Calculated properties

According to LAK on r2SCAN geometries, a Zn atom (bonded to 4 O; 3.89 Å from the defect) at an O vacancy holding one H (charge -1; as H on metal; the missing O was bonded to 3 Ga; nearest metals Ga at 1.9 Å, Ga at 1.9 Å, Ga at 2.3 Å, Zn at 3.2 Å and Ga at 3.3 Å) in a-GaZnO (Ga:Zn = 2:1) (remark: such values missed their lab check; a learned potential made the glass; metals trap two of the electrons, and in HSE06 such forms are almost never as stable as charge +1) has a C_Q (e²qQ/h) of ⁶⁷Zn of 33.9 MHz.
At the r2SCAN on r2SCAN+rVV10 geometries level, a surface Al atom (bonded to 3 N, and to Cl of the adsorbate; 0.1 Å below the adsorbate-free surface's top heavy atom) beside reacted SiH2Cl2 (split into ClH2Si (on Al and N) and Cl (on Al)) on bare AlN(101̄0) surface (adsorption density 1.08 nm⁻²) (remark: other products may be lower) shows a ground-state Bader charge of Al of 2.39 e and an atoms-in-molecules (AIM) charge on Al with the core vacancy present and its charge counted of 2.65 e.
According to PBE0-D3(BJ), the gas-phase reaction Hf(nPr)(NMe2)3 → HfH(NMe2)3 + propene has an imaginary frequency of the transition state (absolute value) of 295 cm-1, a breaking C-H bond length in the transition state of 1.801 Å, a breaking Hf-C bond length in the transition state of 2.534 Å and a Hf-H distance of the forming bond at the TS of 1.904 Å.
At the r2SCAN+rVV10//rev-vdW-DF2 level, the CoH(PF₃)₄/Co(0001) adsorption system (remark: the same calculation in rev-vdW-DF2 missed its lab check) shows a surface binding energy of the adsorbate, Eb (negative if bound) of -0.76 eV and an E_form using solid Co and HF, PH₃ and H₂ gases as references of -9.19 eV.
At the PBEsol ΔSCF on r2SCAN+rVV10 geometries level, a Hf atom (in C6H16HfN2; bonded to 2 N, and to 2 O of the surface) of the adsorbed product of the step O-Hf(NEtMe)3* + H → O-Hf(NEtMe)2* + HNEtMe (earlier: Hf(NEtMe)4 binds at O-H and loses NEtMe as HNEtMe) on SiO₂(101) (α-cristobalite, single SiOH: 4.9 nm⁻²) (adsorption density 0.61 nm⁻²) (remark: its lab check passed, but had no case like this; its calibration, in a metal, may not carry over; the product may have lower forms; about the mean of a spin-split line; less sure for a transition metal in a compound) shows a Hf 4f7/2 core-level binding energy (CLBE, from the surface's pre-adsorption vacuum level, aligned to one measured peak) of 20.71 eV.
At the r2SCAN+rVV10 level, the reaction Si-N + HF → Si-F + H-N of one molecule with one Si-N bond in non-crystalline Si₄O₅N₂ (one site selected as typical, initial bond length 1.73 Å, attacked Si linked to 2 O and 2 N, leaving-group N to 3 Si at 131° and 131° to the bond being broken) (remark: this method missed its lab check on reaction energies; a learned potential made the glass; the attacked bond doesn't fully break) shows an energy of reaction from the separated gas molecule and glass, negative when energetically favored of -0.31 eV.
According to LAK on r2SCAN geometries, an In atom (neighbours O at 2.10, 2.11, 2.27 and 2.31 Å; nearest metal Zn at 3.11 Å; 1.95 Å from the defect) with the most spin in its sphere at an O vacancy (charge +1; the missing O was bonded to 2 In and 2 Zn; nearest metals In at 2.0 Å, Zn at 2.0 Å, In at 2.5 Å, Zn at 2.6 Å and Zn at 3.5 Å) in amorphous indium gallium zinc oxide with an atomic ratio of In:Ga:Zn = 1:1:2 (remark: a learned potential made the glass; this form is never the stable one in HSE06) has an integrated s spin density within the atom's PAW sphere of 0.160 electrons, an atomic p spin population (PAW sphere) of 0.119 electrons and a nd↑ − nd↓ in the atom's PAW sphere of -0.005 electrons.
At the r2SCAN level, cubic Al (Fm3̄m) (uniaxial tension along [111] superimposed on a constant hydrostatic tensile stress of 2 GPa, other stress components relaxed, stress and strain relative to the hydrostatic state) shows a spacing of the Al-Al neighbours stretched most by the load at 0% strain in tension of 2.841 Å, a spacing of the Al-Al neighbours stretched most by the load at 1% strain in tension of 2.858 Å, a spacing of the Al-Al neighbours stretched most by the load at 2.5% strain in tension of 2.883 Å, a spacing of the Al-Al neighbours stretched most by the load at 5% strain in tension of 2.926 Å, a spacing of the Al-Al neighbours stretched most by the load at 7.5% strain in tension of 2.971 Å and a spacing of the Al-Al neighbours stretched most by the load at 10% strain in tension of 3.016 Å.
According to ωB97M-V/SMD//B3LYP-D4, TS3 for Hf–O bond cleavage in Hf(OH)₃-OHf(OH)₃ (HfO₂ cluster model) by aqueous HF₂⁻ (1 further explicit water, etchant at 1 mol/L, a path on which the metal first binds the new group; at this point: H transfer) has a Hf-O Wiberg bond order (bond to the leaving group) of 0.44, an intrinsic atomic orbital partial charge on the central hafnium atom of 1.78 e and a leaving-oxygen IAO charge of -0.88 e.
According to PBEsol ΔSCF on HSE06 geometries, an O atom (bonded to 2 Si at 1.63 to 1.64 Å with an angle of 138°; 3.2 Å from the defect's centre; 0.1 Å into the Si from the interface) at a Si dangling bond (backed by three Si, a centre of the Pb family) (charge 0; spin moment 1 μB; 1.3 Å into the Si from the interface) in a stack of structural model 4 of SiO₂ on (001)-oriented Si (remark: atoms' shifts narrowly missed their lab check; one small model of the interface; the mean of any spin-split line) has a defect-induced shift in the O 1s binding energy of the same atom of -0.14 eV.
At the RPBE on r2SCAN geometries level, nickel diffusing by the vacancy mechanism in tetragonal TiAl₃ (I4/mmm) (occupying the Al lattice site, associated with a missing Al atom) (remark: not checked against measurements; the host rearranges differently round the pair and the lone vacancy) shows a solute–vacancy binding enthalpy at 0 K (positive when the pair is bound) of 0.26 eV.
According to ωB97M-V//ωB97X-D3(BJ), the gas-phase dissociation Nb(SiH3)F4⁺ (rearranged) → NbF4 + SiH3⁺ (remark: not checked against measurements) has an E_diss at 0 K of 1.97 eV.
According to ωB97M-V/SMD//B3LYP-D4 with no outer waters, the water-solvated [Ga(HO₂)₃(H₂O)₂] complex (trigonal bipyramidal, singlet, ligand bound by 3 O, protonated at O ×3; ligand, in any protonation state: peroxide) has a net atomic charge of gallium from intrinsic atomic orbitals of 1.34 e, a mean q_IAO per HO₂ ligand of -0.55 e, an average H2O ligand charge (IAO) of 0.16 e and a net atomic charge of the most positive H from IAO population analysis of 0.442 e.
At the r2SCAN with HSE06 band edges level, nickel replacing titanium in tetragonal BaTiO₃ (remark: the perfect host is probably unstable at 0 K; a further charge may be stable; this method missed its lab check) shows a highest stable charge state of 0.00 e and a lowest stable charge state of -2 e.
According to rev-vdW-DF2//r2SCAN+rVV10, MoOF4 adsorbed on a full inhibitor layer of (dimethylamino)trimethylsilane (bound by SiMe3(NMe2) → SiC5H14N* + ½ H2; 2.0 per nm²) on bare Mo(110) (1.54 nm² cell) (remark: not checked against measurements; the inhibitors move aside, over an unknown barrier) has an adsorption energy of the intact molecule, negative when bound of -2.96 eV.
At the r2SCAN+rVV10 level, tetragonal P42/nmc ZrO₂ with Y substituting 6.25% of the cation sites and charge-compensating vacancies on 1.56% of the O sites (epitaxially strained to the (001) plane of the polar phase at +1% biaxial strain, in its own lowest-energy orientation, single Zr₃₀Y₂O₆₃ SQS) shows a density of 5.871 g/cm³ and an effective IR-active phonon frequency of 184 cm-1.